formula, space group, method, result
CoVO3, R-3, r²SCAN+rVV10, average volume per atom 9.7 A^3/atom
rhombohedral RbB2NbO6, "R-3, no. 148", r²SCAN+D3(BJ)-ATM, static k value 11.3